PBEsol gives La3ZnN3 (space group P4/mmm, no. 123) a bulk modulus of 116 GPa.